monoclinic PdNi₂AuIn₆ in Pm, No. 6 was studied in r2SCAN, where its average nearest-neighbor distance at the 11-coordinate Au site equals 2.915 angstrom.